Calculated properties

rev-vdW-DF2//r2SCAN+rVV10 predicts that CoCp2 adsorbed on a free sheet of graphene (non-dissociative adsorption, θ = 0.77 nm⁻²) (remark: not checked against measurements) has an adsorption energy (negative if bound) of -0.62 eV.
rev-vdW-DF2//r2SCAN+rVV10 predicts that hydroxylated monoclinic HfO2(-111) (2.3 terminal OH and 2.3 bridging OH per nm²) with adsorbed PH3 (non-dissociative adsorption, θ = 0.76 nm⁻²) (remark: not checked against measurements) has an adsorption energy (negative if bound) of -0.67 eV.
RPBE-D3//r2SCAN+rVV10 gives NbCl5 adsorbed on amorphous Al2O3 with 7.2 OH per nm² (coverage 0.90 per nm², intact) (remark: not checked against measurements; one small patch, and a learned potential made the glass; the surface is metastable, as it has a lower form) an adsorption energy (negative if bound) of -1.78 eV.
RPA@PBEsol//r2SCAN+rVV10 predicts that SiMe3(OMe) adsorbed on Ru(0001), with a quarter layer of O in hcp hollows (2×2) (coverage 0.99 per nm², intact) (remark: not checked against measurements) has an adsorption energy (negative if bound) of -0.57 eV.
r2SCAN+rVV10//rev-vdW-DF2 gives MoOBr adsorbed on Mo(110) (remark: the same calculation in rev-vdW-DF2 missed its lab check) an adsorption energy (negative if bound) of -6.11 eV and a formation energy (against Mo(s), HBr(g), H2O(g) and H2(g)) of -2.92 eV.
optB88-vdW//rev-vdW-DF2 predicts that WO2Cl2 adsorbed on W(110) (remark: the same calculation in rev-vdW-DF2 missed its lab check; a pose with a barely broken bond is lower; some starts fell apart, so it may be short-lived) has an adsorption energy (negative if bound) of -4.08 eV and a formation energy (against W(s), HCl(g), H2O(g) and H2(g)) of -5.23 eV.
HSE06-D3//r2SCAN+rVV10 predicts that hydroxylated β-Ga2O3(010) (5.8 terminal + 5.8 bridging OH per nm²) with adsorbed CF2 (non-dissociative adsorption, θ = 0.73 nm⁻²) (remark: not checked against measurements; at best metastable, as a reacted form is lower in r2SCAN+rVV10; a bond of the surface opens) has an adsorption energy (negative if bound) of -1.68 eV.
r2SCAN+rVV10//rev-vdW-DF2 gives CoH(PF3)4 adsorbed on the Al/Co-terminated CoAl(110) surface (remark: the same calculation in rev-vdW-DF2 missed its lab check; the slab's lower magnetic state isn't used) an adsorption energy (negative if bound) of -0.62 eV and a formation energy (against Co(s), HF(g), PH3(g) and H2(g)) of -9.05 eV.